Computed values

r²SCAN predicts that vacancy-mediated sodium diffusion in orthorhombic nickel silicide NiSi (space group #62) (on Si's site, paired with a vacancy of Si, axes b < a < c) has a Bader charge of Na (at the transition state) of 0.75 e, a magnetic moment of Na (at the transition state) of 0.0 μB, a relaxation volume (at the transition state) of 4.2 Å³, a shortest Na-Ni distance (at the transition state) of 2.38 Å and a shortest Na-Si distance (at the transition state) of 2.65 Å.